Simulation summary

crystal  symmetry  functional  result
WMo<sub>2</sub>Al<sub>8</sub>  C2/m  DFT-r2SCAN  elastic modulus c<sub>46</sub> -19.5 GPa
cubic perovskite RbMgF3  Pm-3m  DFT-r2SCAN  elastic modulus c<sub>11</sub> 135 GPa; elastic modulus c<sub>12</sub> 47.7 GPa; elastic modulus c<sub>44</sub> 54.3 GPa